First-principles data

According to DFT (PBEsol), NaSi2N3 (space group Cmc21) (-1.6% uniaxial strain along [010]) has a distance from Si to its farthest first-shell neighbor of 1.766 angstrom and a mean transverse normal strain of 0.374 %. At the r2SCAN meta-GGA level, monoclinic SnGe₄Si₇ (space group Cm) (+1.5% strain applied along the [010] axis) shows a distance from Si to its farthest first-shell neighbor of 2.541 angstrom and a mean transverse normal strain of -0.293 %.